Computed values

HSE12+SOC predicts that trigonal NiRhAl2 (space group P3m1, No. 156) (same cell size and shape as NiCuAl2) has a theoretical electronic band gap of 0.0 eV.
MGGAC gives trigonal SrMg2N2 (space group P-3m1, No. 164) a theoretical direct gap E_g,dir of 2.791 eV.
MGGAC predicts that tetragonal Zn2Cu (space group P4/nmm, No. 129) (-2.4% biaxial strain parallel to (001)) has a theoretical electronic band gap of 0.0 eV.
BEEF-vdW predicts that ScNb2Mg (space group P4/mmm) (remark: doubtful: the average over energy may be far from the value at the Fermi level itself, and can even change the other way) has a D(E) averaged from about 0.2 eV below to about 0.2 eV above E_F of 1.154 states/eV per atom.